Calculated properties

## surface reaction CH3NC(CH3)NCH2(ads) + O(ads) → CH3NC(CH3)NCH(ads) + OH(ads) on Ru(0001)
optB88-vdW//rev-vdW-DF2 results
remark: the same calculation in rev-vdW-DF2 missed its lab check
Ea relative to separately adsorbed reactants: 1.63 eV